Computed values

Formula; Case; Theory; Remark; Result
methylated amorphous SiO2 (a model of SiOCH), with 2.8 Si-CH3 and 1.4 OH per nm²; "reaction [C4H10O3Si]H* + Ru(EtCp)2 → [C4H10O3Si]Ru(EtCp)* + EtCpH (Ru(EtCp)2 = bis(ethylcyclopentadienyl)ruthenium) at a full inhibitor layer of butyltrihydroxysilane (bound by Si(nBu)(OH)3 → SiC4H11O3* + H*; 2.8 per nm²), 1.45 nm² cell"; optB88-vdW//r²SCAN+rVV10; "not checked against measurements; one patch of a glass that a learned potential made; the slab may have a lower form"; "apparent barrier (transition state vs. separated reactants) 1.27 eV; activation energy from the adsorbed state 2.36 eV; ΔEr for forming the adsorbed products from the non-interacting reactants 0.22 eV; overall energy change of reaction from isolated reactants to isolated products 1.87 eV"
a free-standing (011) film of 8 cation layers cut from antipolar orthorhombic (Pbca) ZrO2; indexed on a 10.1 × 5.3 × 5.1 Å cell, with 6 H2O taken up on each face per 74 Å² cell; LDA on r²SCAN+rVV10 geometries; the same calculation in r2SCAN+rVV10 missed its lab check; "surface energy γ (mean of both faces, relative to the crystal and free H2O at 0 K) -0.5 J/m²; binding energy per adsorbed H2O relative to the pristine film (negative for favorable binding) -1.824 eV"
hydrogenated amorphous SiC with 42 atomic percent hydrogen (simulated as Si40C44H60); reaction Si-CH3 + H2 → Si-H + CH4 of one molecule with one Si-CH3 bond, at one 1.89 Å bond picked for a low transition state, with the attacked Si bonded to 3 C and 1 Si, and the leaving C to 3 H and 1 Si at angles of 107°, 107° and 119° to the bond; r²SCAN+rVV10; "this method missed its lab check on reaction energies; the glass is a bond-switching model"; E_products − E_reactants (free molecule and empty glass as reactants, byproduct removed to the gas phase) -0.38 eV
H3PO4-assisted hydrolysis of the Si–O bond in Si(CH3)(OH)2-OSi(OH)3 (a low-k organosilicate cluster model) in aqueous solution; 3 extra explicit H2O, [etchant] = 1 M, direct route, no adduct; ωB97M-V/C-PCM//B3LYP-D4; this method missed its lab check; "reactant-complex free energy at 25 °C, referenced to the free reactants 19.8 kJ mol⁻¹; relative free energy of the TS (Si-O formation, Si-O cleavage and 2 H transfers, separated reactants = 0, 25 °C) 89.5 kJ mol⁻¹; relative Gibbs energy of the post-reaction complex (25 °C, separated reactants as zero) 15.5 kJ mol⁻¹"
(MeCp)Ir(COD)-based thermal ALD of Ir on the Ir(211) substrate with H2 as the counter-reactant; doses: 10 Pa for 2 s then 100 Pa for 10 s, with 5 s purges, cod: 1,5-cyclooctadiene; a mean-field microkinetic model on RPBE//rev-vdW-DF2 (worse than guessing on published processes); "this model missed its lab check; every site acts as a step edge in the model; the precursor already loosens a ligand as it lands; the model has no sink for the precursor's carbon, so any that stays limits growth; no growth of Ir; that may be false, as this functional puts deposition too far uphill; not yet steady"; "net Ir loading per cycle at T = 100 °C 0.0051 atoms/nm²; net Ir loading per cycle at T = 200 °C 0.00 atoms/nm²"
(0001)-oriented graphite; one impact of a neutral 42 eV Ar atom, incident along the normal, aimed at a point 0.1 Å from the middle of the widest gap between the top atoms, on a line that passes 1.32 Å from C at the top and 1.36 Å from C at the top, slab at 0 K, at the moment of the greatest force on the projectile; r²SCAN molecular dynamics; one trajectory, not a mean; "projectile force F_proj 34.9 eV/Å; separation between the projectile and its nearest C neighbour 1.79 Å; depth of the impinging particle referenced to the topmost atom of the host (positive downwards) -0.99 Å"
the reaction cyclo[C(CCHO)CCHCHCH]* → cyclo[C(CCO)CCHCHCH]* + H* on Rh(211); -; harmonic transition-state theory on r²SCAN+rVV10//rev-vdW-DF2; "the same calculation in rev-vdW-DF2 missed its lab check on barriers; the slab's lower magnetic state isn't used"; "log10 k_fwd (s⁻¹) at 200 °C 7.3; log10 k_fwd (s⁻¹) at 300 °C 8.4; log10 k_fwd (s⁻¹) at 400 °C 9.2; log10(k_rev/s⁻¹) at 300 °C, per site at unit coverages 5.9"
the aqueous conversion of [Y(OH)3(H2O)4] (capped octahedral, singlet) to [Y(OH)3(H2O)2] (trigonal bipyramidal, singlet); balanced by liquid water; ωB97M-V/SMD//B3LYP-D4 with no outer waters; not checked against measurements; change in standard Gibbs free energy at 25 °C -3.0 kJ mol⁻¹